Computed values

Eu2NI in R-3m, rhombohedral was studied in r²SCAN+rVV10, where its net spin moment equals 3.50 μB per atom.